{"formula": "oxygen vacancy in amorphous Ga–Zn–O (Ga:Zn = 5:1)", "case": "174-atom sample no. 6, Fermi level at the conduction band minimum, against ½O2", "xc": "HISS", "remark": "a learned potential made the glass; not checked against measurements", "lowest formation energy plus long-range migration barrier (charge +2) [eV]": 6.55}